{"compound": "tetragonal Fe2Pb3Rh8SnZn2", "space_group": "I4/mmm, #139", "method": "MACE-MPA-0 (machine-learned potential)", "transverse wave speed cT in a polycrystalline solid [km s⁻¹]": 1.758, "Debye characteristic temperature from elastic data [K]": 235.2}